First-principles data

We ran HSE06 on r2SCAN geometries on an O atom (bonded to 2 Ga and 1 Zn; 3.76 Å from the defect) at interstitial H (charge -1; as a hydroxyl; nearest metals Zn at 2.4 Å, Ga at 2.4 Å, Ga at 2.4 Å, Zn at 2.5 Å and Ga at 2.6 Å) in amorphous Ga-Zn mixed oxide with a molar Ga-to-Zn ratio of 2:1 (remark: such values missed their lab check; a learned potential made the glass; metals trap two of the electrons; includes a lasting rearrangement of the glass) and found that its ¹⁷O QCC (C_Q) is 5.13 MHz.

When an H atom (neighbours Zn at 1.68 Å (which has 3 O), Zn at 1.73 Å (3 O), In at 2.42 Å (5 O); nearest O at 2.99 and 3.04 Å) at an O vacancy holding one H (charge +1; as H on metal; the missing O was bonded to 1 In and 2 Zn; nearest metals Zn at 1.7 Å, Zn at 1.9 Å, In at 2.2 Å, Zn at 3.3 Å and Zn at 3.5 Å) in amorphous In-Zn mixed oxide with a molar In-to-Zn ratio of 1:1 is calculated with r2SCAN meta-GGA (remark: such values missed their lab check, which had only other elements; a learned potential made the glass), the NQCC C_Q for ²H is 0.057 MHz and the quadrupole asymmetry parameter η is 0.55.